Calculations on Co2 Ga2 Y1 [P4/nmm] with GGA-PBEsol (remark: without LO-TO splitting) yield a top zone-centre optical mode of 289 cm-1.